First-principles data

PBEsol ΔSCF on r2SCAN+rVV10 geometries run on (101) face of alpha-cristobalite SiO2 with 2.4 O-bound trimethylsilyl groups and 2.4 OH groups per square nanometre, O atom (in C5H8O2; bonded to H and C; donating an H bond to O) of reacted acetylacetone (enol) (turned into C6H11O2 (with CH3 from the slab, on Si)), adsorbed at an areal density of 0.61/nm² (remark: its lab check passed, but had no case like this; one of several forms of this termination; other products may be lower) finished: BE(O 1s) relative to E_vac of the surface prior to adsorption (single-line experimental calibration) = 537.19 eV, oxygen 1s core-electron binding energy shift (ΔCEBE) from the same level in the substrate = -0.03 eV
r2SCAN ΔSCF on r2SCAN+rVV10 geometries run on hydroxylated m-HfO2(001) at a bridging OH coverage of 7.6 nm⁻², surface O atom (bonded to H and 2 Hf, and to Mo of the adsorbate; 0.2 Å above the adsorbate-free surface's top heavy atom) beside the adsorbed product of the step O-H* + MoO2Cl2 → O-MoO2Cl* + HCl, adsorbed at an areal density of 0.95/nm² (remark: its lab check passed, but had no case like this; the product may have lower forms) finished: BE(O 1s) relative to E_vac of the surface prior to adsorption (single-line experimental calibration) = 537.33 eV, oxygen 1s core-electron binding energy shift (ΔCEBE) from the same level in the substrate = 2.02 eV, initial-state O 1s chemical shift referenced to the substrate signal = 1.11 eV, final-state contribution to the O 1s core-level shift relative to the substrate peak = 0.91 eV
HSE06 ΔSCF on r2SCAN+rVV10 geometries run on pristine α-Al2O3(0001), surface O atom (bonded to 3 Al, and to W of the adsorbate; level with the adsorbate-free surface's top heavy atom; one of 2 alike) beside reacted WF6 (split into F4W (on Al and O) and 2 × F (on Al)), adsorbed at an areal density of 0.73/nm² (remark: its lab check passed, but had no case like this; other products may be lower) finished: BE(O 1s) relative to E_vac of the surface prior to adsorption (single-line experimental calibration) = 536.53 eV, oxygen 1s core-electron binding energy shift (ΔCEBE) from the same level in the substrate = 1.29 eV